With HSE12, we obtain for BaTi2AlO6 (Cm) a calculated E$_{LUMO}$ − E$_{HOMO}$ of 2.404 eV and a largest local magnetic moment (spin contribution) of 0.893 μ_B. Calculations on Fe at the Mo position (FeMo) (site 1 of 2) in orthorhombic ordered W$_{0.5}$Mo$_{0.5}$S$_{1.5}$Se$_{0.5}$ (Imm2, #44) (1 in every 4 substituted) with HSE06+D3(BJ) yield a calculated E$_{LUMO}$ − E$_{HOMO}$ of 0.000 eV, a net magnetic moment of the simulation cell (spin only) of 2 μ_B and a largest local magnetic moment (spin contribution) of 3.053 μ_B.